Computed values

Crystal  Case  Method  Remark  Integrated IR absorption intensity per cell, summed over both in-plane polarisations [km/mol]
Si(100)-(2×1) with coadsorbed NH2 and H (one pair per dimer, all NH2 along one edge of the dimer row)  band of the antisymmetric N-H stretch of weakly hydrogen-bonded NH2 bonded to Si (one mode per cell) at the reacting site after the step N-H* + MoO2Cl2 → N-MoO2Cl* + HCl, cell covering 1.2 square nanometres  DFT (PBEsol)  not checked against measurements; the product may have lower forms; rough, from few k-points  78